Calculated properties

BaPtGe2 (space group Cmcm, #63) by r2SCAN meta-GGA -> formation energy per atom -0.77 eV atom⁻¹
KMg4As3 (space group R-3m) by r2SCAN+rVV10 -> formation energy per atom -0.79 eV atom⁻¹